Calculated properties

| Formula | Space group | System | Functional | Remark | Result |
|---|---|---|---|---|---|
| tetragonal cobalt scandium sulfide (CoSc₅S₄) | I4/m | - | DFT (r2SCAN) | - | magnetization M 0.00 μ_B/atom |
| tetragonal CsBa₃(CN₂)(N₃)F₄ | P4̄2m | - | r²SCAN+rVV10 | - | magnetization M 0.00 μ_B/atom |
| tetragonal Re-Al compound Re₅Al₈ | I4/m | - | DFT (r2SCAN) | - | density ρ 9.88 g/cm^3; energy above the lowest-energy combination of other phases 240 meV/atom; energy of cohesion 5.24 eV/atom; Fermi-level density of states 0.25 per eV per atom |
| cubic cesium hydride (CsH) | Pm3̄m | - | r²SCAN+rVV10 | - | modulus of rigidity (G) 12 GPa; elastic modulus 29 GPa |
| tetragonal cesium zinc oxide (Cs₂ZnO₂) | I4/mmm | - | r²SCAN+rVV10 | - | volume 26.0 Å^3/atom |
| hexagonal actinium iodide (AcI₃) | P6₃/m | - | r²SCAN+rVV10 | - | magnetization M 0.00 μ_B/atom |
| MgCdZn2S4 | I-4 | - | hybrid DFT (HSE06) | - | calculated Eg 3.22 eV |
| K3Mn2H2Cl5 | Immm | - | r²SCAN+rVV10 | - | effective mass of electrons 10.73 m₀ |
| rhombohedral cesium palladium telluride (CsPd₂Te₃) | R3̄m | - | r²SCAN+rVV10 | - | modulus of rigidity (G) 13 GPa; elastic modulus 32 GPa |
| orthorhombic VO₂F | P2₁2₁2₁ | - | r²SCAN+rVV10 | - | bulk modulus B 41 GPa |
| NaBaPdAlS4 | I-4 | elements: metals | hybrid DFT (HSE06) | - | minimum anti-site pair energy 1.13 eV |
| cubic scandium cobalt boride (Sc₂Co₂₁B₆) | Fm3̄m | (1 1 1) face | DFT (r2SCAN) | - | E_surf 2.34 J/m2 |
| rhombohedral cesium lead titanium oxide (Cs₂PbTiO₄) | R3̄m | - | DFT (r2SCAN) | - | magnetization M 0.00 μ_B/atom |
| Y3C5I | C2/m | - | rev-vdW-DF2 | - | density ρ 4.87 g/cm^3; energy above the lowest-energy combination of other phases 40 meV/atom; Fermi-level density of states 0.26 per eV per atom |
| tetragonal Nb-Ni-Cu compound NbNi₂Cu (1 1 2) surface | I4/mmm | slab: large | DFT (r2SCAN) | - | E_ads(H) from r2SCAN -0.95 eV; E_ads(N) from r2SCAN -1.48 eV; r2SCAN adsorption energy of H relative to that of N 0.54 eV |
| Gd2LuYSi2O10 | P-1 | - | DFT (r2SCAN) | - | bulk modulus B 145 GPa |
| orthorhombic AgAl(CO₃)(OH)₂ | Imma | - | r²SCAN+rVV10 | - | magnetization M 0.00 μ_B/atom |
| hexagonal Hf-Sn compound Hf₅Sn₄ | P6₃/mcm | - | DFT (r2SCAN) | - | calculated Eg 0.00 eV |
| OsSi2P4 | P1 | - | DFT (r2SCAN) | - | formation energy from the elements -0.31 eV/atom |
| tetragonal Cs₄CaH₄S | I4/m | - | r²SCAN+rVV10 | - | modulus of rigidity (G) 9 GPa; elastic modulus 23 GPa |
| orthorhombic Mg₁₄SiTe₁₆ | Cmm2 | Agᵢ center | r²SCAN+rVV10 | in a cell of 31 atoms | relaxation volume Ω_rel of an interstitial silver atom 23.9 Å3 |
| triclinic lanthanum gadolinium tungsten oxide (La₃GdW₆O₂₄) | P1 | - | DFT (r2SCAN) | - | volume 14.8 Å^3/atom |
| Sr3Bi8ZnO24 | P-31m | - | r²SCAN+rVV10 | - | density ρ 7.36 g/cm^3; energy of cohesion 4.09 eV/atom |
| FeCoGa6 | Cmmm | - | DFT (r2SCAN) | - | magnetization M 0.12 μ_B/atom |